DFT results

r2SCAN run on La3Pt8Cu [R3m] finished: zz component of the Cu electric-field-gradient tensor in its principal axis system = -2.54 ×10²¹ V/m², asymmetry parameter η of the Cu EFG tensor = 0.00, absolute value of the nuclear quadrupole coupling constant of copper = 13.5 MHz, highest NQR transition frequency for Cu = 6.75 MHz
r2SCAN run on orthorhombic NiCrTiS₄ [Imma, orthorhombic] finished: zz component of the Ni electric-field-gradient tensor in its principal axis system = 9.26 ×10²¹ V/m², asymmetry parameter η of the Ni EFG tensor = 0.83, absolute value of the nuclear quadrupole coupling constant of nickel = 36.3 MHz, highest NQR transition frequency for Ni = 20.1 MHz, zz component of the Cr electric-field-gradient tensor in its principal axis system = 1.12 ×10²¹ V/m², asymmetry parameter η of the Cr EFG tensor = 0.80
r2SCAN run on tetragonal Sc₃TiPt₁₂ [P4/mmm, tetragonal] finished: zz component of the Ti electric-field-gradient tensor in its principal axis system = -0.50 ×10²¹ V/m², asymmetry parameter η of the Ti EFG tensor = 0.00, absolute value of the nuclear quadrupole coupling constant of titanium = 2.98 MHz, highest NQR transition frequency for Ti = 0.640 MHz
r2SCAN run on tetragonal SrAu₆Al [P4/mmm, tetragonal] finished: zz component of the Sr electric-field-gradient tensor in its principal axis system = 4.68 ×10²¹ V/m², asymmetry parameter η of the Sr EFG tensor = 0.00, absolute value of the nuclear quadrupole coupling constant of strontium = 34.5 MHz, highest NQR transition frequency for Sr = 5.75 MHz, zz component of the Al electric-field-gradient tensor in its principal axis system = -0.14 ×10²¹ V/m², asymmetry parameter η of the Al EFG tensor = 0.00
r2SCAN run on monoclinic BaPt₂Zn₃ [C2/m, monoclinic] finished: zz component of the Ba electric-field-gradient tensor in its principal axis system = -8.19 ×10²¹ V/m², asymmetry parameter η of the Ba EFG tensor = 0.51, absolute value of the nuclear quadrupole coupling constant of barium = 46.7 MHz, highest NQR transition frequency for Ba = 24.4 MHz
r2SCAN+rVV10 run on triclinic C₂H₅N₃NaO₄PS [P-1, triclinic] finished: zz component of the Na electric-field-gradient tensor in its principal axis system = -1.00 ×10²¹ V/m², asymmetry parameter η of the Na EFG tensor = 0.95, absolute value of the nuclear quadrupole coupling constant of sodium = 2.51 MHz, highest NQR transition frequency for Na = 1.43 MHz, zz component of the P electric-field-gradient tensor in its principal axis system = -5.52 ×10²¹ V/m², asymmetry parameter η of the P EFG tensor = 0.84
r2SCAN+rVV10 run on orthorhombic BaCaCdBi₂ [Cmc2₁, orthorhombic] finished: zz component of the Ba electric-field-gradient tensor in its principal axis system = -2.03 ×10²¹ V/m², asymmetry parameter η of the Ba EFG tensor = 0.99, absolute value of the nuclear quadrupole coupling constant of barium = 11.6 MHz, highest NQR transition frequency for Ba = 6.68 MHz, zz component of the Ca electric-field-gradient tensor in its principal axis system = 1.04 ×10²¹ V/m², asymmetry parameter η of the Ca EFG tensor = 0.09
r2SCAN+rVV10 run on YSb2 [Cmce] finished: zz component of the Y electric-field-gradient tensor in its principal axis system = 2.14 ×10²¹ V/m², asymmetry parameter η of the Y EFG tensor = 0.52
r2SCAN run on monoclinic Cu₂GaTeSe₂ [Cc, monoclinic] finished: zz component of the Ga electric-field-gradient tensor in its principal axis system = -2.45 ×10²¹ V/m², asymmetry parameter η of the Ga EFG tensor = 0.74, absolute value of the nuclear quadrupole coupling constant of gallium = 10.1 MHz, highest NQR transition frequency for Ga = 5.50 MHz, zz component of the Te electric-field-gradient tensor in its principal axis system = 18.7 ×10²¹ V/m², asymmetry parameter η of the Te EFG tensor = 0.66
r2SCAN run on tetragonal BaAuAl₂Ge [I4mm, tetragonal] finished: zz component of the Ba electric-field-gradient tensor in its principal axis system = 5.70 ×10²¹ V/m², asymmetry parameter η of the Ba EFG tensor = 0.00, absolute value of the nuclear quadrupole coupling constant of barium = 32.5 MHz, highest NQR transition frequency for Ba = 16.3 MHz, zz component of the Al electric-field-gradient tensor in its principal axis system = 2.20 ×10²¹ V/m², asymmetry parameter η of the Al EFG tensor = 0.32
r2SCAN run on cubic NaTaF₆ [Fm-3m, cubic] finished: zz component of the Na electric-field-gradient tensor in its principal axis system = 0.00 ×10²¹ V/m², zz component of the Ta electric-field-gradient tensor in its principal axis system = 0.00 ×10²¹ V/m², zz component of the F electric-field-gradient tensor in its principal axis system = 4.70 ×10²¹ V/m², asymmetry parameter η of the F EFG tensor = 0.00
r2SCAN+U run on SrNi2(PO4)2 [P-1] finished: zz component of the Sr electric-field-gradient tensor in its principal axis system = 6.87 ×10²¹ V/m², asymmetry parameter η of the Sr EFG tensor = 0.99, absolute value of the nuclear quadrupole coupling constant of strontium = 50.7 MHz, highest NQR transition frequency for Sr = 7.74 MHz
r2SCAN+rVV10 run on CaSnSeS [Pmm2] finished: zz component of the Se electric-field-gradient tensor in its principal axis system = 14.5 ×10²¹ V/m², asymmetry parameter η of the Se EFG tensor = 0.10, zz component of the S electric-field-gradient tensor in its principal axis system = -6.38 ×10²¹ V/m², asymmetry parameter η of the S EFG tensor = 0.30, absolute value of the nuclear quadrupole coupling constant of sulfur = 10.7 MHz, highest NQR transition frequency for S = 5.43 MHz
r2SCAN run on rhombohedral Sc₃MgCo₈ [R3m, rhombohedral] finished: zz component of the Mg electric-field-gradient tensor in its principal axis system = 0.04 ×10²¹ V/m²
r2SCAN run on hexagonal EuMgRh [P-62m, hexagonal] finished: zz component of the Eu electric-field-gradient tensor in its principal axis system = -3.40 ×10²¹ V/m², asymmetry parameter η of the Eu EFG tensor = 0.79, absolute value of the nuclear quadrupole coupling constant of europium = 74.2 MHz, highest NQR transition frequency for Eu = 20.3 MHz, zz component of the Mg electric-field-gradient tensor in its principal axis system = -0.64 ×10²¹ V/m², asymmetry parameter η of the Mg EFG tensor = 0.32
r2SCAN run on tetragonal HfCoBN [P4/nmm, tetragonal] finished: zz component of the Hf electric-field-gradient tensor in its principal axis system = -27.5 ×10²¹ V/m², asymmetry parameter η of the Hf EFG tensor = 0.00, absolute value of the nuclear quadrupole coupling constant of hafnium = 2240 MHz, highest NQR transition frequency for Hf = 480 MHz, zz component of the Co electric-field-gradient tensor in its principal axis system = 5.32 ×10²¹ V/m², asymmetry parameter η of the Co EFG tensor = 0.01